{"formula": "amorphous InGaZnO4 of low density (5.24 g/cm³)", "case": "O atom (bonded to 1 In and 3 Zn; 3.32 Å from the defect) at interstitial H (charge -1; as H on metal; nearest metals Zn at 1.8 Å, In at 1.9 Å, In at 2.8 Å, Ga at 2.8 Å and In at 3.1 Å)", "xc": "r²SCAN", "remark": "such values missed their lab check; a learned potential made the glass; usually not the lowest form at this charge", "NQCC C_Q for ¹⁷O [MHz]": 2.64, "asymmetry parameter η of the electric field gradient tensor": 0.48}
{"formula": "a-Ga-Zn-O (cation ratio Ga:Zn = 5:1)", "case": "O atom (bonded to 1 Ga and 2 Zn at 1.82 to 2.01 Å), quenched sample no. 1, free of defects", "xc": "r2SCAN with semicore states", "remark": "such values missed their lab check; a learned potential made the glass", "NQCC C_Q for ¹⁷O [MHz]": 6.26}
{"formula": "amorphous indium gallium zinc oxide with an atomic ratio of In:Ga:Zn = 5:1:3", "case": "O atom (neighbours In at 2.08 Å (which has 5 O), In at 2.16 Å (6 O), In at 2.19 Å (5 O), In at 2.33 Å (6 O); 2.54 Å from the defect) at an O vacancy (charge 0; the missing O was bonded to 3 In and 1 Zn; nearest metals Zn at 1.6 Å, In at 2.0 Å, In at 2.2 Å, In at 2.4 Å and In at 3.6 Å)", "xc": "LAK on r2SCAN geometries", "remark": "such values missed their lab check; a learned potential made the glass; it may ionize in a larger cell; the sign means little, as η is near 1", "NQCC C_Q for ¹⁷O [MHz]": -2.39, "asymmetry parameter η of the electric field gradient tensor": 0.99}
{"formula": "amorphous indium gallium zinc oxide with an atomic ratio of In:Ga:Zn = 1:1:2", "case": "O atom (bonded to 1 In and 2 Ga; 2.85 Å from the defect) at interstitial H (charge +1; as a hydroxyl; nearest metals Ga at 2.3 Å, Zn at 2.4 Å, Ga at 2.7 Å, Zn at 2.9 Å and Ga at 3.6 Å)", "xc": "LAK on r2SCAN geometries", "remark": "such values missed their lab check; a learned potential made the glass", "NQCC C_Q for ¹⁷O [MHz]": 5.59}